DFT (r2SCAN) run on GdCuIn (space group P-62m) finished: density = 8.71 g/cm³, energy above competing phases = -13 meV/atom, cohesive energy = 3.89 eV/atom, states at Fermi level = 0.45 per eV per atom